r2SCAN with spin–orbit coupling predicts that hexagonal antiperovskite Ba3SbN (space group P63/mmc) (remark: The undoped crystal's own electrons and holes change the coefficient by 10 μV/K or more up to 10¹⁸ per cm³ at 900 K, and the second set's often at heavier doping and lower temperature too. Those values hang on the gap, and on giving electrons and holes the same relaxation time. r2SCAN usually makes a gap too narrow. HSE06 gives these bands a gap of 1.30 eV) has an intrinsic carrier concentration ni at T = 600 K of 1.9e+15 cm⁻³ and an intrinsic carrier concentration ni at T = 900 K of 1.2e+17 cm⁻³.
HSE06 with spin–orbit coupling predicts that AgCdGaTe3 (space group #8) has an intrinsic carrier concentration ni at T = 300 K of 1.4e+13 cm⁻³, an intrinsic carrier concentration ni at T = 600 K of 2.2e+16 cm⁻³ and an intrinsic carrier concentration ni at T = 900 K of 4.1e+17 cm⁻³.